Sn on Ga's site near the interface of amorphous Al2O3 on β-Ga2O3(-201), 0.5 Å from interface 1 on the β-Ga₂O₃ side; r²SCAN (remark: one site in one model; shallow levels aren't counted); stable charge across the gap of β-Ga2O3 1 e